Computed values

Crystal & Symmetry & Functional & States at the Fermi level [per eV per atom] \\
\hline
Tl$_{3}$Np$_{2}$VSe$_{6}$ & C2/m & r2SCAN+rVV10 & 0.18 \\
CuSc5Se4 & I4/m & r²SCAN & 0.30 \\